DFT results

We ran r2SCAN molecular dynamics on the recoil ejection of SiBr from the surface of p(2×2)-reconstructed Si(100) slab (initially adsorbate-free, tilted dimers) with HBr added at an areal density of 3.4 nm⁻² (one run with SiBr recoiling as a unit at an initial 19.03 eV along the outward normal, bound to the surface by 3 Si–Si bonds, its Si starting 2.07 Å below the uppermost atom, 1.18 nm² supercell at 0 K) and found that its sum of the sphere-projected local magnetic moments on the SiBr at 9.03 fs is 0.00 μ_B, its sum of the sphere-projected local magnetic moments on the SiBr at 18.41 fs is 0.00 μ_B, its sum of the sphere-projected local magnetic moments on the SiBr at 28.05 fs is 0.00 μ_B, its sum of the sphere-projected local magnetic moments on the SiBr at 38.02 fs is 0.27 μ_B, its sum of the sphere-projected local magnetic moments on the SiBr at 50.14 fs is 0.01 μ_B and its sum of the sphere-projected local magnetic moments on the SiBr at 61 fs is 0.00 μ_B.